DFT results

Compound & Space group & Case & Theory & Volume [Å³ per atom] \\
\hline
Al₂ZrSr₂BaO₉ & P3̄m1 & biaxial ε∥ = -0.5%, (0001) plane & r²SCAN & 12.2 \\
LiLaSTe & R3̄m & biaxial ε∥ = +0.75%, (101̄0) plane & SevenNet-0 (machine-learned potential) & 27.9 \\